Formula & System & Method & Remark & Cr 2p3/2 BE shift from Cr with 6 bonded C neighbors in Cr(CO)$_6$ vapor (WF of the adsorbate-free surface added) [eV] \\
\hline
bare (110) face of RuAl & Cr atom (in C5CrO5; bonded to 5 C and O, and to 2 Al of the surface) of reacted Cr(CO)6 (split into C5CrO5 (on Al and Ru) and CO (on Al and Ru)), surface coverage 1.00 nm⁻² & RPBE ΔSCF on r2SCAN+rVV10 geometries & not checked against measurements; other products may be lower; less sure for a transition metal in a compound & -3.12 \\